First-principles data

Ag2Pt3O8 (space group C2/m) | DFT-r2SCAN | net magnetization 0.14 T | DOS spin polarization at EF -41 %
BiTaTi4 (space group P-1, no. 2) | DFT-r2SCAN | net magnetization 0.20 T | DOS spin polarization at EF 5 %
SnBa4P (space group P4/mmm, no. 123) | DFT-r2SCAN | net magnetization 0.041 T | DOS spin polarization at EF 21 %
BaNi2F8 (space group C2) | r2SCAN+U | net magnetization 0.15 T
Tl2MnTi2Se6 (space group C2/m) | r2SCAN+rVV10 | net magnetization 0.21 T
Bi2RhLa6 (space group P-62m, no. 189) | r2SCAN+rVV10 | net magnetization 0.066 T | DOS spin polarization at EF -23 %
MnCs3H6 (space group Fm-3m, no. 225) | DFT-r2SCAN | net magnetization 0.23 T | DOS spin polarization at EF 99 %
ZnLa5Ge3 (space group P63/mcm, no. 193) | DFT-r2SCAN | net magnetization 0.11 T | DOS spin polarization at EF 45 %
IrAg3Br2Cl6 (space group C2/m, no. 12) | r2SCAN+rVV10 | net magnetization 0.020 T | DOS spin polarization at EF 0.0 %
InMnTa6 (space group Pm-3, no. 200) | DFT-r2SCAN | net magnetization 0.054 T | DOS spin polarization at EF 12 %
PtY8As3Se4 (space group R-3m, no. 166) | DFT-r2SCAN | net magnetization 0.021 T | DOS spin polarization at EF 10 %
Rh2CrO6 (space group P42/mnm, no. 136) | DFT-r2SCAN | net magnetization 0.016 T | DOS spin polarization at EF 7 %
InNi6Mg5 (space group Cmmm, no. 65) | DFT-r2SCAN | net magnetization 0.12 T | DOS spin polarization at EF 11 %
Cu8O11N (space group Fmm2, no. 42) | DFT-r2SCAN | net magnetization 0.055 T | DOS spin polarization at EF 98 %
Hf2VPt9 (space group P4/mmm) | DFT-r2SCAN | net magnetization 0.10 T | DOS spin polarization at EF 36 %
Ce(IO3)3 (space group P21/c) | DFT-r2SCAN | net magnetization 0.057 T
MnO2 (space group R-3m, no. 166) | r2SCAN+U+rVV10 | net magnetization 1.11 T
Ir2FeW (space group Pmmm, no. 47) | DFT-r2SCAN | net magnetization 0.59 T | DOS spin polarization at EF -25 %
RbPu2Cl5 (space group I4/mcm) | r2SCAN+U | net magnetization 0.62 T
NpRbF6 (space group R-3, no. 148) | r2SCAN+U | net magnetization 0.17 T
Cu3BaLi4F12 (space group Im-3, no. 204) | r2SCAN+U | net magnetization 0.16 T
CsEuBi (space group P4/nmm) | r2SCAN+rVV10 | net magnetization 0.58 T
Ir2EuGe2 (space group I4/mmm, no. 139) | DFT-r2SCAN | net magnetization 0.88 T | DOS spin polarization at EF 45 %
Fe2Mn6Ca7SrO24 (space group Amm2, no. 38) | r2SCAN+U | net magnetization 0.39 T | DOS spin polarization at EF 100 %